[r2SCAN] tetragonal LuNi2Ge2 [I4/mmm, #139], (1 0 3) surface plane, spin-paired calculation: work function = 4.36 eV
[r²SCAN+U] triclinic Ba3Ti3O8 [P-1, #2]: magnetic moment = 0.00 μB per atom
[derived from r²SCAN, and from the RPA on the lowest face (on RPBE's orbitals, with r²SCAN's relaxation)] orthorhombic BaNi2Zn [Pmma, #51]: ratio of shear modulus times atomic spacing to surface energy by the RPA = 18.5
[r2SCAN] monoclinic Ca7AgV8O16 [C2, #5] (remark: the magnetic order is undecided): magnetic moment = 0.03 μB per atom